crystal; space group; functional; result
orthorhombic Ca2ZrO4; #26; r2SCAN meta-GGA; "shear modulus G 64 GPa; elastic modulus 164 GPa"
tetragonal BaLaZr3Ru2SnS; #129; r2SCAN meta-GGA; formation energy -1.1 eV/atom
monoclinic Ta3GaSi5; #5; r2SCAN meta-GGA; volume per atom 15 Å3/atom
orthorhombic W3CrNi4B4; #31; r2SCAN meta-GGA; "theoretical density 12.17 g cm⁻³; decomposition energy (negative if stable) 32 meV/atom; E_coh per atom 6.23 eV/atom; density of states at the Fermi energy 0.56 per eV per atom"